Computed values

Q: What does PBEsol give for one Ir adatom on unpassivated Ge(100) with buckled Ge–Ge dimers in a p(2×2) arrangement (remark: the same calculation in r2SCAN+rVV10 missed its lab check on barriers; the adatom is metastable, as it's lower once it enters or rearranges the surface; it may sink or react before it hops)?
A: The hopping diffusion barrier E_hop along the lowest-barrier direction is 0.824 eV and the surface migration energy by the hopping mechanism, second easiest direction is 0.918 eV.

Q: What does HSE06 on r2SCAN+rVV10 geometries give for vacancy-compensated antipolar Pbca-Hf0.5Zr0.5O2 (6.25 cation% Gd, 3.12 cation% Ce, 1.56% of O sites vacant) (fully relaxed Zr15Hf14Gd2CeO63 supercell, one special quasi-random structure) (remark: not checked against measurements; 4f levels left out)?
A: The highest occupied electronic level measured from that of the polar Pca2_1 structure, with energies lined up at the anions is -0.08 eV and the conduction-band-minimum shift from the polar Pca21 phase's value, anion-aligned is -0.05 eV.

Task: estimate the rev-vdW-DF2 result for Ti(CH3)Cl3* → TiCl3* + CH3* on Al-terminated γ-TiAl(110) (remark: this method puts whole depositions too far uphill).
Answer: energy change of the surface reaction, each species adsorbed on its own 0.44 eV

Q: What does PBEsol (partly with r2SCAN force constants) + T-matrix and Boltzmann transport give for H on N's site in BN (F-43m) (charge +1, 1 unpaired electron, no free-carrier scattering, 1e20 defects/cm³) (remark: the same calculation in r2SCAN missed its lab check on dopants that give free carriers; the defect's scattering is probably a little low; leaves out scattering by the defect's spin or reorientation; from a small supercell, whose images affect the defect strongly)?
A: The LTC at room temperature with a 20 nm boundary MFP is 51.4 W/m·K, the LTC at room temperature with a 100 nm boundary MFP is 110 W/m·K and the LTC at room temperature with a 1000 nm boundary MFP is 182 W/m·K.

Q: What does r2SCAN give for C at the coincidence boundary between Rh (111) and hexagonal wurtzite AlN (000-1) terminated by N (most stable interstitial site, 0.75 nm² per solute atom, 4:3 coincidence of surface unit cells, 30° in-plane rotation, strain in AlN of -0.1% and -0.1%) (remark: not checked against measurements; an idealized interface, with no sites tried inside the AlN)?
A: The E_seg vs. interstitial solute in bulk Rh (E_seg < 0: segregation favored) is -0.43 eV.

Task: estimate the r2SCAN+rVV10 result for SiMe2(NMe2)2 adsorbed on bare β-Mo2N(001) (coverage 0.69 per nm², intact) (remark: this method missed its lab check; the surface is metastable, as it has a lower form).
Answer: ΔE_ads (negative means binding) -2.06 eV

Q: What does r2SCAN+rVV10 give for the reaction H2O(g) → O(surface) + H2(g) on initially bare Pt(111), after adsorbing 11.2 O per nm² (0.80 nm² cell) (remark: this method missed its lab check; a rebuilt layer, which a real surface needn't reach; r2SCAN+rVV10's magnetism here may be an artefact)?
A: The cumulative average reaction energy up to this coverage, starting from zero is 1.48 eV.

Q: What does LAK on r2SCAN geometries give for an O atom (neighbours Zn at 1.93 Å (which has 4 O), In at 2.08 Å (5 O), Zn at 2.12 Å (4 O), In at 2.24 Å (6 O); 2.93 Å from the defect) at an O vacancy (charge +2; the missing O was bonded to 1 In and 3 Zn; nearest metals Zn at 2.3 Å, Zn at 2.3 Å, Zn at 2.5 Å, In at 2.5 Å and Zn at 3.0 Å) in non-crystalline In-Zn oxide of metal composition In:Zn = 1:1 (remark: such values missed their lab check; a learned potential made the glass)?
A: The C_Q (e²qQ/h) of ¹⁷O is -3.22 MHz and the electric-field-gradient (EFG) asymmetry η is 0.46.

Task: estimate the optB88-vdW//rev-vdW-DF2 result for CH3CCH adsorbed on Al/Co-terminated CoAl(110) (remark: the same calculation in rev-vdW-DF2 missed its lab check on binding energies).
Answer: harmonic-oscillator adsorption free energy at 10 Pa, 200 °C -1.46 eV, harmonic-oscillator adsorption free energy at 10 Pa, 300 °C -1.19 eV and harmonic-oscillator adsorption free energy at 10 Pa, 400 °C -0.93 eV

Task: estimate the ωB97X-D3(BJ) result for gaseous CoCp⁺ (quartet, cation of: (cyclopentadienyl)cobalt).
Answer: ZPE 2.284 eV

Task: estimate the ωB97M-V//PBE0-D3(BJ) result for the gas-phase reaction [HfMe4]2 → 2 HfMe4 (remark: not checked against measurements).
Answer: dissociation enthalpy ΔH at 298 K 40.4 kJ mol⁻¹, ΔG (298 K, 1 bar) -20 kJ mol⁻¹, ΔG (500 K, 1 bar) -60 kJ mol⁻¹ and ΔG (700 K, 1 bar) -98 kJ mol⁻¹

Task: estimate the rev-vdW-DF2 result for the surface step AlH2(N(CH3)3)* → AlH(N(CH3)3)* + H* on the Al/Sc-terminated Al3Sc(111) surface (remark: this method missed its lab check).
Answer: reaction barrier measured from the adsorbed reactant 0.39 eV

Q: What does ωB97M(2)//PBE0-D3(BJ) give for the gas-phase reaction InH2Cl → InH2 + Cl (remark: not checked against measurements)?
A: The bond dissociation enthalpy (BDE) at 298 K is 411.6 kJ mol⁻¹.

Q: What does PBEsol give for the Si adatom on the terminating Si layer of C40-structured NbSi2(10-11) (terminating atoms displaced, lowest energy found at the periodicity of the truncated bulk) (remark: the same calculation in r2SCAN missed its lab check on pure metals' adatoms; a lower path may exist; this form of the face wouldn't be stable in equilibrium)?
A: The energy barrier to migration at right angles to [010] is 0.79 eV.

Q: What does transition-state theory on rev-vdW-DF2//r2SCAN+rVV10 give for RuO4 adsorbed on a full inhibitor layer of acetic acid (bound by AcOH → C2H3O2* + ½ H2; 6.7 per nm²) on clean (111) facet of Cu (simulation cell cross-section 1.48 nm²) (remark: not checked against measurements; the adsorbed precursor is ionized, so this holds only at about one per cell; with estimated vibrations)?
A: The k_B T² d ln k_des/dT for molecular desorption at 250 °C is 0.61 eV, the decadic logarithm of the molecular desorption rate constant in s⁻¹ at 150 °C is 8.1, the decadic logarithm of the molecular desorption rate constant in s⁻¹ at 250 °C is 9.5 and the decadic logarithm of the molecular desorption rate constant in s⁻¹ at 350 °C is 10.4.

Q: What does rev-vdW-DF2 give for W(OH)Cl4 adsorbed on Si-terminated tetragonal WSi2(112) (remark: the surface itself rearranges; some starts fell apart, so it may be short-lived)?
A: The shortest adsorbate-to-substrate W–Si bond distance is 2.46 angstrom, the shortest W(adsorbate)–W(surface) bond length is 3.16 angstrom, the shortest adsorbate-to-substrate Cl–Si bond distance is 2.19 angstrom, the shortest adsorbate-to-substrate O–Si bond distance is 1.76 angstrom, the longest W-Cl bond length in the adsorbate is 2.68 angstrom and the intra-adsorbate W–O bond length is 2.16 angstrom.